According to r²SCAN, KRuO3 (P21/c) (remark: doubtful) has a me* of 4.60 mₑ.
At the vdW-DF level, C₁₆H₄F₆P₂Te₂ (P-1) shows a me* of 5.93 mₑ.
At the GGA-PBEsol level, Ga1 Li1 S1 Te1 (Cc) (remark: doubtful) shows a me* of 0.27 mₑ.
At the r²SCAN level, Cd1 Hf1 N2 (I4₁/amd) shows a me* of 0.23 mₑ.
At the LDA level, Ba2 Cd1 O2 S2 Zn1 (P3m1) shows a me* of 0.25 mₑ.
At the TASK level, Ag2 Hf1 O6 W1 (Fm-3m) shows a me* of 0.51 mₑ.
According to GGA-PBEsol, Hg2 Mg2 S1 Se3 (Pm) has a me* of 0.09 mₑ.
At the LAK level, B2 Ba1 Ga2 O7 (R32) shows a me* of 0.54 mₑ.
At the r2SCAN+D4 level, Al3 As7 Ga3 In1 (R3m) (-2.25% biaxial strain in the (0001) plane, other dimensions held) shows a me* of 0.10 mₑ.
At the HSE level, SrMg2P2O8 (P-3) shows a me* of 0.50 mₑ.
At the LAK level, Ag1 O2 P1 S2 Zn1 (C2) shows a me* of 0.34 mₑ.
According to r2SCAN+rVV10, C₂₀H₁₀N₂ (P-1) (at 2 GPa) has a me* of 2.27 mₑ.
According to GLLB-SC, BePb3S4 (I-42m) has a me* of 0.94 mₑ.
At the optB88-vdW level, a 2D sheet of Bi1 Ge1 Sb1 Se4 shows a me* of 0.13 mₑ.
According to GGA-PBEsol, Ag2 Cu1 F4 (Cmce) (+0.5% biaxial strain in the (001) plane) (remark: doubtful) has a me* of 9.23 mₑ.
At the r²SCAN level, La4 O8 Pt1 (Cmmm) (on the lattice of La4NiO8) shows a me* of 0.57 mₑ.
At the r²SCAN level, O6 Ra1 Sb2 (P-31m) shows a me* of 0.39 mₑ.
According to GFN1-xTB (tight binding), 4H-SiC (+2.4% shear strain between [1-100] and [0001]) (remark: doubtful) has a me* of 0.54 mₑ. As measured, unstrained SiC (4H, P63mc) has an electron mass of 0.36 m_e (300 K).
According to r²SCAN, Ge1 Hf2 O8 Sn1 (I-4m2) (+1.5% shear strain between [110] and [001]) has a me* of 0.45 mₑ.
At the GGA-PBEsol level, Ag2 Li1 Se4 Ta1 (I-4) (remark: doubtful) shows a me* of 0.78 mₑ.
At the GGA-PBEsol level, In1 S6 Y3 (Cmc2₁) (-1.5% uniaxial strain along [100]) shows a me* of 0.79 mₑ.
At the LDA+U level, C₂₀H₁₄MnO₁₀ (P-1) (remark: doubtful) shows a me* of 3.31 mₑ.
According to PBEsol+SOC, Mg1 Na2 Se4 Sn1 (I-4) has a me* of 0.24 mₑ.
At the r²SCAN level, Mg4 S5 Zn1 (R3m) (+1.5% uniaxial strain along [11-20], other dimensions held) shows a me* of 0.27 mₑ.
According to r²SCAN, Ag2 Cl6 K1 P1 (R3) (remark: doubtful: it relaxed to a cell whose proportions differ from the given one's by over 8%) has a me* of 1.65 mₑ.
At the PBEsol+D3 level, zincblende MgSe (+1.12% shear strain between [001] and [110]) shows a me* of 0.19 mₑ.
According to r2SCAN+D3(BJ)-ATM, C₃H₉BrSn (P2₁/m) has a me* of 0.57 mₑ.
At the r²SCAN level, Cd3HgSeS3 (P1) shows a me* of 0.09 mₑ.
According to GGA-PBEsol, S7 Se1 Sn3 Ti1 (R3m) (-2% uniaxial strain along [0001]) (remark: doubtful: the gap is so narrow that the bands may be inverted) has a me* of 0.66 mₑ.
At the rVV10 level, C₃H₆S (P2₁/c) (at 1.5 GPa) (remark: doubtful) shows a me* of 2.66 mₑ.
At the LDA level, B4 C1 Cl6 O1 (R3m) (remark: doubtful: the result may have an error that comes from the set-up or the analysis) shows a me* of 2.85 mₑ.
At the HISS+SOC level, C12H30I4N2 (C2/m) (at 3 GPa) shows a me* of 1.81 mₑ.